WGeSi (C2/m, no. 12), (100) surface, film thickness 4.0 Å | DFT (PBEsol) | mean nearest-neighbour distance: 2.540 Å | film thickness measured between the outermost atomic centers: 3.100 Å | minimum distance between any two atoms: 2.522 Å
ordered Zn₀.₅Cd₀.₅Te (P-4m2, no. 115) | DFT (LDA) | mean atomic volume: 30.0 Å3/atom
TaSiC2 (R3m), (11-20) surface, 8.0 Å film | DFT (r2SCAN) | DOS within ~0.2 eV of E_F: 0.204 states/eV per atom
B2 PtAl | DFT (PBEsol) | mean atomic volume: 14.3 Å3/atom